Simulation summary

| compound | case | theory | remark | ground-state Bader charge of C [e] | Bader charge on C in the core-hole state, including the charge of the hole [e] | Bader electrons gained by the adsorbate upon core-hole creation (overestimates the charge transfer) | difference between the highest and lowest initial-state C 1s shifts of like atoms [eV] |
|---|---|---|---|---|---|---|---|
| amorphous SiO<sub>2</sub> surface with OH at an areal density of 4.1 nm⁻² | C atom (in C6H20AlN3; bonded to 3 H and N; C-N 1.45 Å; one of 2 alike) of reacted Al(NMe2)3 (turned into C6H20AlN3 (with H2 from the slab, on O)), coverage 0.69 per nm² | r2SCAN on r2SCAN+rVV10 geometries | one small patch, and a learned potential made the glass; the surface is metastable, as it has a lower form; other products may be lower | 0.34 | -0.74 | 0.05 | 0.37 |